First-principles data

According to r²SCAN, Sr2Zn4In3Al in P-4m2 has a crystallographic density D_x of 5.83 g/cm³.
At the r²SCAN level, V2ZnAl in P4/mmm (remark: elastically unstable) shows a crystallographic density D_x of 5.68 g/cm³.
At the r²SCAN level, ZrSb(PO4)3 in R3c shows a crystallographic density D_x of 3.38 g/cm³.
At the r²SCAN level, BaAg4 in Fmmm shows a crystallographic density D_x of 7.57 g/cm³.
At the r2SCAN+rVV10 level, In2HfF6 in C2/m shows a crystallographic density D_x of 5.33 g/cm³.
At the r²SCAN level, LaAgAu2 in Fm-3m shows a crystallographic density D_x of 11.8 g/cm³.
At the r2SCAN+rVV10 level, SrCuSb2 in P4/nmm shows a crystallographic density D_x of 6.33 g/cm³.
According to r²SCAN, URhGa in P-62m has a crystallographic density D_x of 12.1 g/cm³.
According to r²SCAN, La2NiPd4Sb3 in P-4m2 has a crystallographic density D_x of 8.67 g/cm³.
According to r²SCAN, CaRuO4F in C2/m has a crystallographic density D_x of 3.18 g/cm³.
At the r²SCAN level, BaScBS4 in P21/m (remark: elastically unstable) shows a crystallographic density D_x of 3.61 g/cm³.
According to r2SCAN+rVV10, C10H8Br2CuN2 in C2/c has a crystallographic density D_x of 2.42 g/cm³.